hexagonal Nb5Al3B (P63/mcm) | r2SCAN meta-GGA | imaginary dielectric function ε_2 (interband only) at 0.5 eV: 66 | imaginary dielectric function ε_2 (interband only) at 0.75 eV: 47 | imaginary dielectric function ε_2 (interband only) at 1 eV: 35 | imaginary dielectric function ε_2 (interband only) at 1.25 eV: 30 | imaginary dielectric function ε_2 (interband only) at 1.5 eV: 31 | imaginary dielectric function ε_2 (interband only) at 2 eV: 27
YPt2ZnGa (I-4m2) | r2SCAN meta-GGA | imaginary dielectric function ε_2 (interband only) at 0.5 eV: 60 | imaginary dielectric function ε_2 (interband only) at 0.75 eV: 52 | imaginary dielectric function ε_2 (interband only) at 1 eV: 39 | imaginary dielectric function ε_2 (interband only) at 1.25 eV: 28 | imaginary dielectric function ε_2 (interband only) at 1.5 eV: 17 | imaginary dielectric function ε_2 (interband only) at 2 eV: 11
rhombohedral RbUSeS (R3m) | r2SCAN+rVV10 | imaginary dielectric function ε_2 (interband only) at 3 eV: 0.34 | imaginary dielectric function ε_2 (interband only) at 5 eV: 4.7
trigonal La2Pt2SbP (P3m1) | r2SCAN meta-GGA | imaginary dielectric function ε_2 (interband only) at 0.5 eV: 26 | imaginary dielectric function ε_2 (interband only) at 0.75 eV: 14 | imaginary dielectric function ε_2 (interband only) at 1 eV: 15 | imaginary dielectric function ε_2 (interband only) at 1.25 eV: 21 | imaginary dielectric function ε_2 (interband only) at 1.5 eV: 19 | imaginary dielectric function ε_2 (interband only) at 2 eV: 13